First-principles data

crystal, case, method, remark, non-dissociative adsorption energy (negative if bound) [eV]
"amorphous SiO2 with 4.1 OH per nm², carrying the product of O-H* + RuCpEt(CO)2 → O-Ru(C5H5)(CO)2* + C2H6", "H2 adsorbed, 1.45 nm² cell", ωB97M-V//r²SCAN+rVV10, not checked against measurements; one patch of a glass that a learned potential made; the precursor's own reaction is doubtful; the slab has a lower form, -0.10
"W (110), bare", "Mo(CO)6 adsorbed on a full inhibitor layer of bis(dimethylamino)dimethylsilane (bound by SiMe2(NMe2)2 → SiC4H12N* + C2H6N*; 1.3 per nm²), 1.48 nm² periodic slab model", optB88-vdW//r²SCAN+rVV10, not checked against measurements; it binds more strongly between the inhibitors, -0.55
"Ru (0001), bare", "tetrakis(dimethylamido)hafnium adsorbed, 1.01 nm² periodic slab model", rev-vdW-DF2//r²SCAN+rVV10, this method missed its lab check on desorption; crowded by its periodic images, -3.24
a-Si₃N₄ with 4.3 NH₂/nm² and 4.3 NH/nm², "dicarbonyl(cyclopentadienyl)(ethyl)ruthenium adsorbed on a full inhibitor layer of acetic acid (bound by AcOH + NH2* → C2H3O2* + NH3; 4.3 per nm²), less one molecule per cell,, 1.16 nm² periodic slab model", rev-vdW-DF2//r²SCAN+rVV10, not checked against measurements; one patch of a glass that a learned potential made; the slab has a lower form, -0.72